First-principles data

[BEEF-vdW] rhombohedral AgCu₂Sr₃As₃ in R32, rhombohedral: formation energy = -0.77 eV per atom
[r2SCAN+SOC] tetragonal ordered Mg₀.₂₅Cd₀.₂₅Hg₀.₅Se in I4̄2m, tetragonal (remark: doubtful: it includes the strain energy of another functional's geometry): formation energy = -0.69 eV per atom
[r2SCAN] rhombohedral NiSrCl₆ in R3̄m, rhombohedral: hole mass (harmonic mean over directions) = 1.715 m_e
[PBEsol] tetragonal PdLaSi in I4₁md, tetragonal, +1.5% uniaxial deformation along [110] (remark: without LO-TO splitting): highest zone-center phonon frequency = 322 cm⁻¹
[HSE06+D3(BJ)] monoclinic ordered Al₀.₅Ga₀.₅Te in Cm, monoclinic (remark: doubtful: it includes the strain energy of another functional's geometry): energy of mixing from GaTe and AlTe in the C2/m structure = -9.409 meV/atom
[r2SCAN] monoclinic BiCdAg in C2/m, monoclinic (remark: without LO-TO splitting): highest zone-center phonon frequency = 134 cm⁻¹
[r2SCAN] BaNiO3 in P63mc, +2.4% uniaxial strain along [1-100], other dimensions held (remark: doubtful): energy relative to the unstrained cell = 3.822 meV/atom, uniaxial stress, positive in tension = 3.728 GPa
[RPA@r2SCAN] trigonal ReTi₂ in P3̄m1, trigonal: formation energy = -0.28 eV per atom
[r2SCAN] RbNbO3 in R3m, on the lattice of KNbO3: lowest optical phonon at the zone centre (negative if imaginary) = 174.5 cm⁻¹
[PET-MAD-S 1.6 (machine-learned potential)] trigonal Al₃PAsSb in P3m1, trigonal: volume = 24.2 Å³ per atom
[LAK] CsLiTeBr4Cl2 in C2: mean electron effective mass = 1.46 electron masses
[SevenNet-l3i5 (machine-learned potential)] tetragonal TaNdSbO in P4/nmm, tetragonal (remark: without LO-TO splitting): highest zone-center phonon frequency = 418 cm⁻¹